First-principles data

According to transition-state theory on rev-vdW-DF2//r2SCAN+rVV10, MoOF4 adsorbed on a full inhibitor layer of acetic acid (bound by AcOH + OH* → C2H3O2* + H2O; 5.4 per nm²), less one molecule per cell, on amorphous Al2O3 with 7.2 OH per nm² (1.11 nm² cell) (remark: not checked against measurements; a better pose may have been missed; one patch of a glass that a learned potential made; the reference layer relaxed to a lower form; the slab has a lower form; with estimated vibrations) has an Arrhenius activation energy of molecular desorption at 400 °C of 0.82 eV, a log10 of the molecular desorption rate constant in s⁻¹ at 250 °C of 10.0, a log10 of the molecular desorption rate constant in s⁻¹ at 400 °C of 11.8 and a log10 of the molecular desorption rate constant in s⁻¹ at 550 °C of 12.9.
At the r2SCAN meta-GGA level, Cl on O's site next to N on O's site in monoclinic ZrO2 (P21/c) (charge 0, on the O site with 3 Zr at 2.05 to 2.16 Å and the O site with 4 Zr at 2.15 to 2.27 Å) shows a QTAIM charge of a single Zr atom 3.6 Å away from the defect centre of 2.60 e, a QTAIM charge of a single O atom 3.6 Å away from the defect centre of -1.35 e, a partial charge q from Bader analysis of one O atom 3.7 Å away from the defect center, the lower in signed value of 2 types there of -1.36 e, a Bader charge on a single O atom at 3.7 Å from the defect centre, the higher of 2 distinct values there of -1.30 e, a mean Bader charge on the 2 O atoms in the lower-valued of 2 groups at 3.9 Å from the defect centre of -1.35 e and a Bader charge on a single O atom at 3.9 Å from the defect centre, the higher of 2 distinct values there of -1.30 e.